Computed values

[HISS] N_O in a-InGaZnO4, at an O site originally bonded to Ga at 1.93 Å, Zn at 1.95 Å, Ga at 1.97 Å (remark: a learned potential made the glass; not checked against measurements, and a related check on crystals missed; a single hole may be bound too weakly; one site in one model; includes a lasting rearrangement of the glass): defect correlation energy U_eff = 0.78 eV
[DFT-HSE06] interstitial H near the Si(001)/Si4O5N2 interface, z = 0.5 Å into a-Si4O5N2 (z = 0 at interface 1), nearest bonded atoms 1 Si at q = +1 and 1 Si at q = -1 (remark: one site in one model; includes a wider rearrangement of the stack; a lower state of another sort isn't counted; the H stays a proton, with its electrons on the stack's own atoms; not converged with the cell's size; this method missed its lab check): effective correlation energy U_eff at charge state 0 = -1.29 eV
[DFT-HSE06] near-interface H_i at the GaN(0001)/pseudomorphic Al0.25Ga0.75N interface, defect 2.7 Å deep in GaN from interface 1, gallium face (0001) in contact with Al0.25Ga0.75N, attached to 1 N when its charge is +1 and 3 Ga when it is -1 (remark: one site in one model; its depth differs with its charge; this method missed its lab check): effective correlation energy U_eff at charge state 0 = -1.72 eV
[HISS] Si_C near the 4H-SiC(11-20)/SiO2 interface, site coordinated to 4 Si in the 4H-SiC layer, at a distance of 2.0 Å from interface 2 (remark: one site in one model; the same calculation in HSE06 missed its lab check): effective correlation energy U_eff at charge state 0 = 2.89 eV